La2PdIn2 (C2/m), (001) surface, 11.3 Å film
functional: r2SCAN+SOC
electronic density of states near the Fermi level (within about 0.2 eV): 0.899 states/eV per atom